CdSnSbP (I212121) | r2SCAN+rVV10 (remark: without LO-TO splitting) | top zone-centre optical mode 309 cm^-1
C6H14AgClN2O4 (No. 11) | r2SCAN+rVV10 (remark: without LO-TO splitting) | top zone-centre optical mode 3476 cm^-1